| formula | space group | system | method | remark | result |
|---|---|---|---|---|---|
| perovskite SrHfS3(100) surface | Pnma, #62 | film 14.1 angstroms in thickness | DFT (PBEsol) | - | surface energy 0.65 J/m2 |
| Mg2Cd2S3Te | Cmmm, #65 | neutral vacant S site (next to 2 Cd and 4 Mg), 32-atom cell, μi = μi(pure element) | PET-MAD-S 1.6 (machine-learned potential) | - | formation energy 2.95 eV |
| MgPb2Sn2Se5 | Imm2, #44 | neutral vacant Se site (next to 4 Pb and 2 Sn), 30-atom cell, μi = μi(pure element) | DFT-LDA | doubtful: it includes the strain energy of another functional's geometry | formation energy 2.34 eV |
| Cd2STe | Pmc21 | (010) surface, 7.5 Å film | SevenNet-0+D3(BJ) (machine-learned potential) | - | surface energy 0.34 J/m2 |